Simulation summary

melt-quenched amorphous B2O3-La2O3-SiO2-TiO2 (molar ratio 54.4:21.1:12.3:12.3); r²SCAN+rVV10 (remark: a learned potential made the glass); mean Born charge (B) 2.29 e; mean Born charge (La) 4.07 e; mean Born charge (O) -1.87 e; mean Born charge (Si) 3.34 e; mean Born charge (Ti) 4.02 e
melt-quenched amorphous Ta2O5-TiO2-Bi2O3 (molar ratio 37:51.9:11.1); r²SCAN+rVV10 (remark: a learned potential made the glass); mean Born charge (Bi) 4.60 e; mean Born charge (O) -2.62 e; mean Born charge (Ta) 6.38 e; mean Born charge (Ti) 5.11 e
amorphous Al92Sc8 oxide; r²SCAN+rVV10 (remark: a learned potential made the glass); mean Born charge (Al) 2.77 e; mean Born charge (O) -1.88 e; mean Born charge (Sc) 3.48 e
melt-quenched amorphous Se82As18; r²SCAN+rVV10 (remark: a learned potential made the glass); mean Born charge (As) 1.64 e; mean Born charge (Se) -0.36 e
melt-quenched amorphous HfO2-La2O3-SiO2 (molar ratio 70.6:17.6:11.8); r²SCAN+rVV10 (remark: a learned potential made the glass); mean Born charge (Hf) 4.85 e; mean Born charge (La) 4.21 e; mean Born charge (O) -2.43 e; mean Born charge (Si) 3.36 e
melt-quenched amorphous Se56Sb39Ge5; r²SCAN+rVV10 (remark: a learned potential made the glass); mean Born charge (Ge) 2.56 e; mean Born charge (Sb) 2.68 e; mean Born charge (Se) -2.08 e
amorphous Si48B18Zn18K16 oxide; r²SCAN+rVV10 (remark: a learned potential made the glass; the cells have voids); mean Born charge (B) 2.05 e; mean Born charge (K) 1.19 e; mean Born charge (O) -1.60 e; mean Born charge (Si) 3.10 e; mean Born charge (Zn) 1.90 e
melt-quenched amorphous Si0.57Ba0.27B0.16O0.58N0.71; r²SCAN+rVV10 (remark: a learned potential made the glass); mean Born charge (B) 1.77 e; mean Born charge (Ba) 2.67 e; mean Born charge (N) -2.25 e; mean Born charge (O) -1.95 e; mean Born charge (Si) 3.08 e
amorphous Al51Ta49 oxide; r²SCAN+rVV10 (remark: a learned potential made the glass); mean Born charge (Al) 3.09 e; mean Born charge (O) -2.13 e; mean Born charge (Ta) 5.42 e
melt-quenched amorphous Hf0.89Zr0.11O2; r²SCAN+rVV10 (remark: a learned potential made the glass); mean Born charge (Hf) 5.00 e; mean Born charge (O) -2.51 e; mean Born charge (Zr) 5.19 e
amorphous Si81Al12Y7 oxynitride with 66% N; r²SCAN+rVV10 (remark: a learned potential made the glass); mean Born charge (Al) 2.77 e; mean Born charge (N) -2.36 e; mean Born charge (O) -2.02 e; mean Born charge (Si) 3.23 e; mean Born charge (Y) 3.69 e
melt-quenched amorphous Ta2O5-Al2O3-La2O3-SiO2 (molar ratio 51.4:23.4:12.1:13.1); r²SCAN+rVV10 (remark: a learned potential made the glass); mean Born charge (Al) 3.13 e; mean Born charge (La) 4.36 e; mean Born charge (O) -2.25 e; mean Born charge (Si) 3.64 e; mean Born charge (Ta) 5.66 e
melt-quenched amorphous Si0.38Ba0.35B0.27O1.12N0.26; r²SCAN+rVV10 (remark: a learned potential made the glass); mean Born charge (B) 1.94 e; mean Born charge (Ba) 2.64 e; mean Born charge (N) -2.10 e; mean Born charge (O) -1.85 e; mean Born charge (Si) 3.11 e
melt-quenched amorphous Ta2O5-Al2O3-TiO2 (molar ratio 46.2:24.8:29.1); r²SCAN+rVV10 (remark: a learned potential made the glass); mean Born charge (Al) 3.28 e; mean Born charge (O) -2.30 e; mean Born charge (Ta) 5.79 e; mean Born charge (Ti) 4.69 e
melt-quenched amorphous B0.4N0.29H0.31 (2.009 g/cc); r²SCAN+rVV10 (remark: a learned potential made the glass); mean Born charge (B) 1.39 e; mean Born charge (H) -0.04 e; mean Born charge (N) -1.89 e
amorphous Hf50Mg26Al24 oxynitride with 50% N; r²SCAN+rVV10 (remark: a learned potential made the glass); mean Born charge (Al) 2.76 e; mean Born charge (Hf) 4.54 e; mean Born charge (Mg) 2.13 e; mean Born charge (N) -2.95 e; mean Born charge (O) -2.43 e
melt-quenched amorphous Si0.87Sr0.13O0.46N0.94; r²SCAN+rVV10 (remark: a learned potential made the glass); mean Born charge (N) -2.30 e; mean Born charge (O) -1.97 e; mean Born charge (Si) 3.15 e; mean Born charge (Sr) 2.51 e
melt-quenched amorphous HfO2-La2O3-Ta2O5 (molar ratio 63:26.7:10.3); r²SCAN+rVV10 (remark: a learned potential made the glass); mean Born charge (Hf) 4.83 e; mean Born charge (La) 4.27 e; mean Born charge (O) -2.52 e; mean Born charge (Ta) 5.64 e
amorphous Zn55Sn21Ga13Al11 oxide; r²SCAN+rVV10 (remark: a learned potential made the glass); mean Born charge (Al) 2.82 e; mean Born charge (Ga) 2.95 e; mean Born charge (O) -2.02 e; mean Born charge (Sn) 3.91 e; mean Born charge (Zn) 2.12 e
melt-quenched amorphous Si0.75Zr0.25O0.58N0.95; r²SCAN+rVV10 (remark: a learned potential made the glass); mean Born charge (N) -2.55 e; mean Born charge (O) -2.16 e; mean Born charge (Si) 3.37 e; mean Born charge (Zr) 4.58 e
melt-quenched amorphous Se71Ge29; r²SCAN+rVV10 (remark: a learned potential made the glass); mean Born charge (Ge) 2.29 e; mean Born charge (Se) -0.94 e
melt-quenched amorphous (Na2O)0.092(K2O)0.109(BaO)0.123(Al2O3)0.081(SiO2)0.024(P2O5)0.572; r²SCAN+rVV10 (remark: a learned potential made the glass); mean Born charge (Si) 3.42 e
melt-quenched amorphous SnO2-In2O3-SiO2-Ga2O3 (molar ratio 46.5:17:27.7:8.8); r²SCAN+rVV10 (remark: a learned potential made the glass); mean Born charge (Ga) 3.02 e; mean Born charge (In) 3.31 e; mean Born charge (O) -1.95 e; mean Born charge (Si) 3.32 e; mean Born charge (Sn) 3.96 e
melt-quenched amorphous ZrO2-SiO2-Y2O3 (molar ratio 64.2:30.5:5.3); r²SCAN+rVV10 (remark: a learned potential made the glass); mean Born charge (O) -2.27 e; mean Born charge (Si) 3.50 e; mean Born charge (Y) 3.86 e; mean Born charge (Zr) 4.99 e
melt-quenched amorphous SiO2-doped HfO2 (22 mol% SiO2); r²SCAN+rVV10 (remark: a learned potential made the glass); mean Born charge (Hf) 4.85 e; mean Born charge (O) -2.29 e; mean Born charge (Si) 3.57 e
melt-quenched amorphous SiO2-Al2O3 (molar ratio 85.1:14.9); r²SCAN+rVV10 (remark: a learned potential made the glass; the cells have voids); mean Born charge (Al) 2.64 e; mean Born charge (O) -1.62 e; mean Born charge (Si) 3.17 e
melt-quenched amorphous In2O3-SnO2-WO3 (molar ratio 40.8:36.6:22.5); r²SCAN+rVV10 (remark: a learned potential made the glass); mean Born charge (In) 3.41 e; mean Born charge (O) -2.12 e; mean Born charge (Sn) 4.14 e; mean Born charge (W) 5.68 e
melt-quenched amorphous Al2O3-GeO2 (molar ratio 57.5:42.5); r²SCAN+rVV10 (remark: a learned potential made the glass); mean Born charge (Al) 2.83 e; mean Born charge (Ge) 3.39 e; mean Born charge (O) -1.83 e
melt-quenched amorphous Al2O3-BaO (molar ratio 65.3:34.7); r²SCAN+rVV10 (remark: a learned potential made the glass); mean Born charge (Al) 2.59 e; mean Born charge (Ba) 2.61 e; mean Born charge (O) -1.86 e
melt-quenched amorphous Hf0.6La0.4O1.38N0.28; r²SCAN+rVV10 (remark: a learned potential made the glass); mean Born charge (Hf) 4.68 e; mean Born charge (La) 4.25 e; mean Born charge (N) -3.20 e; mean Born charge (O) -2.63 e
melt-quenched amorphous B0.64N0.07H0.29 (2.025 g/cc); r²SCAN+rVV10 (remark: a learned potential made the glass); mean Born charge (B) 0.18 e; mean Born charge (H) -0.04 e; mean Born charge (N) -1.68 e
melt-quenched amorphous La0.5Al0.4Hf0.1O0.93N0.42; r²SCAN+rVV10 (remark: a learned potential made the glass); mean Born charge (Al) 2.57 e; mean Born charge (Hf) 4.13 e; mean Born charge (La) 4.03 e; mean Born charge (N) -2.86 e; mean Born charge (O) -2.45 e